{"formula": "MoSi2-type TaNi₂", "xc": "MACE-MPA-0 (machine-learned potential)", "E_form [eV per atom]": -0.33}